1. crystalline Re3Hf on amorphous Al2O3 with 7 O/nm² between them: r2SCAN with HSE06 band edges (remark: a learned potential made the glass; doubtful) EF − Ev at the interface 3.669 eV